AgBr(100) (Fm-3m)/RuP2(101) (Pnnm) stack / r2SCAN+rVV10 / W_sep: 1.13 J m-2 / shortest interatomic distance across the interface: 2.45 angstrom / interface dipole potential step ΔV: -0.56 eV
TaRu(110) (P4/mmm)/Ti2AlC(0001) (P63/mmc) stack / r2SCAN+rVV10 / W_sep: 5.17 J m-2 / shortest interatomic distance across the interface: 2.72 angstrom / work function of TaRu minus that of Ti2AlC: -0.08 eV
Y4C5(010) (Pbam)/NbPd3(101) (I4/mmm) stack / r2SCAN+rVV10 / W_sep: 4.23 J m-2 / shortest interatomic distance across the interface: 2.01 angstrom / work function of Y4C5 minus that of NbPd3: -0.88 eV
R-3m PdCoO2(0001) on Pnma Sn2S3(001) / r2SCAN+rVV10 (remark: this method failed a lab check: work of separation) / W_sep: 2.13 J m-2
Rb2PaF7(001) (C2/c)/GdTaO4(11-1) (P2/c) stack / r2SCAN+rVV10 / W_sep: 0.98 J m-2 / shortest interatomic distance across the interface: 2.05 angstrom / interface dipole potential step ΔV: -1.00 eV
FeSe2(101) (Pnnm)/Ge3N4(10-10) (P31c) stack / r2SCAN+rVV10 / W_sep: 0.79 J m-2 / shortest interatomic distance across the interface: 1.79 angstrom / interface dipole potential step ΔV: -1.01 eV
Fd-3m HfW2(100) on I4/mmm Ba4Sb2O(001) / r2SCAN+rVV10 (remark: this method failed a lab check: work of separation) / W_sep: 2.05 J m-2
Rb2PtCl6(110) (Fm-3m)/BN(110) (F-43m) stack / r2SCAN+rVV10 / W_sep: 0.26 J m-2 / shortest interatomic distance across the interface: 2.19 angstrom / interface dipole potential step ΔV: -0.53 eV
Bi3Se4(0001) (R-3m)/LaCu2(0001) (P6/mmm) stack / r2SCAN+rVV10 / W_sep: 2.12 J m-2 / shortest interatomic distance across the interface: 3.04 angstrom / work function of Bi3Se4 minus that of LaCu2: 1.93 eV
Na(110) coating on baddeleyite-type HfO2(−111) / r2SCAN+rVV10 (remark: this method failed a lab check: a work of adhesion's change between two substrates) / W_sep: 0.56 J m-2 / work of adhesion W_ad (at most 2γ_metal): 0.53 J m-2 / Young–Dupré contact angle: 0 deg
La2O2Se(01-11) (P-3m1)/SrHCl(001) (P4/nmm) stack / r2SCAN+rVV10 / W_sep: 0.59 J m-2 / shortest interatomic distance across the interface: 2.91 angstrom / interface dipole potential step ΔV: -0.64 eV
PrMg(110) (Pm-3m)/Co2MnGe(110) (Fm-3m) stack / r2SCAN+rVV10 / W_sep: 2.47 J m-2 / shortest interatomic distance across the interface: 2.66 angstrom / work function of PrMg minus that of Co2MnGe: -1.25 eV
I23 Bi12GeO20(110) on Ia-3 In2O3(110) / r2SCAN+rVV10 / W_sep: 1.32 J m-2 / shortest interatomic distance across the interface: 2.10 angstrom / interface dipole potential step ΔV: 0.09 eV
ZnTe(100) (F-43m)/CuI(100) (F-43m) stack, lattice match 2 / r2SCAN+rVV10 / W_sep: 1.20 J m-2 / shortest interatomic distance across the interface: 2.51 angstrom / interfacial dipole shift: -0.25 eV
Lu2O3(110) (Ia-3)/PbS(110) (Fm-3m) stack / r2SCAN+rVV10 / W_sep: 0.82 J m-2 / shortest interatomic distance across the interface: 2.26 angstrom / interface dipole potential step ΔV: -1.02 eV
P3121 Se(10-10) on F-43m LiZnN(110) / r2SCAN+rVV10 / W_sep: 0.77 J m-2 / shortest interatomic distance across the interface: 1.84 angstrom / interface dipole potential step ΔV: 0.20 eV